Simulation summary

According to DFT (r2SCAN), an In_Si center in RuNi3Si8 (Fmmm) (1 in 16) has an energy of substitution of 1.25 eV.
According to MS1, Bi substituting for Mg in antifluorite Mg2Ge (Fm-3m) (1 in 32) (remark: doubtful: it includes the strain energy of another functional's geometry) has an energy of substitution of 1.64 eV.
At the MACE-MPA-0 (machine-learned potential) level, an O_N center (site 6 of 6) in Sc3GaAl2N6 (P3m1) (1 in 18) shows an energy of substitution of -2.38 eV.
According to PET-MAD-S 1.6 (machine-learned potential), a Pt_Al center (next to 2 Co and 6 Ru) in Ru2CoAl3 (Fmmm) (1 in 12) has an energy of substitution of 2.31 eV.
At the DFT (PBEsol) level, a Hf_Ti center (site 4 of 5) in Ti5VC2N4 (Cm) (1 in 15) shows an energy of substitution of 0.22 eV.
According to DFT (PBEsol), a P_O center in antiperovskite Sr3SnO (Pm-3m) (1 in 7) has an energy of substitution of 4.99 eV.
At the hybrid DFT (HSE06) level, Pt substituting for Co in ZrCo4Au (F-43m) (1 in 16) shows an energy of substitution of -1.12 eV.
At the DFT (r2SCAN) level, an Al_Si center (3-fold site) in CeCoSi2 (Cmcm) (1 in 16) shows an energy of substitution of 0.88 eV.